{"formula": "LaFe2P2", "sg": "I4/mmm", "xc": "r²SCAN", "mean CLTE (1000 K) [ppm/K]": 11.9}
{"formula": "δ-FeAl3Si2", "sg": "Pbcn", "xc": "r²SCAN", "mean CLTE (1000 K) [ppm/K]": 12.0, "mean CLTE (1300 K) [ppm/K]": 12.1}
{"formula": "α-Y2TiO5", "xc": "r²SCAN", "mean CLTE (100 K) [ppm/K]": 2.8, "mean CLTE (200 K) [ppm/K]": 5.9, "mean CLTE (300 K) [ppm/K]": 7.3, "mean CLTE (400 K) [ppm/K]": 8.0, "mean CLTE (500 K) [ppm/K]": 8.4, "mean CLTE (700 K) [ppm/K]": 8.8}
{"formula": "beta-Ta", "sg": "P42/mnm", "experiment": "Ta (Im-3m): linear thermal expansion coefficient = 6.5 10⁻⁶/K (at STP)", "xc": "r²SCAN", "mean CLTE (100 K) [ppm/K]": 4.2, "mean CLTE (200 K) [ppm/K]": 5.1, "mean CLTE (300 K) [ppm/K]": 5.3, "mean CLTE (400 K) [ppm/K]": 5.4, "mean CLTE (500 K) [ppm/K]": 5.5, "mean CLTE (700 K) [ppm/K]": 5.5}